DFT results

compound & space group & theory & result \\
\hline
Ba₄Y₃F₁₇ & #1 & r²SCAN & Y–F nearest-neighbor distance 2.24 angstrom; Ba–F nearest-neighbor distance 2.60 angstrom; distance between nearest fluorine atoms 2.83 angstrom \\
BiMg₂MnO₆ & #63 & r2SCAN+U & Mn–O nearest-neighbor distance 1.66 angstrom; Mg–O nearest-neighbor distance 1.98 angstrom; Bi–O nearest-neighbor distance 2.22 angstrom \\